Task: estimate the r2SCAN meta-GGA result for Sc2SrTe4 [Pnma].
Answer: lattice contribution to the thermal conductivity at 300 K, maximized over direction (Boltzmann equation, r2SCAN functional) 2.70 W/mK

Q: What does r2SCAN meta-GGA give for Mg2GaAsN4 [Pmn21]?
A: The D_calc is 4.40 g/cm3, the decomposition energy (negative if stable) is 14 meV per atom and the cohesive energy Ec is 4.18 eV per atom.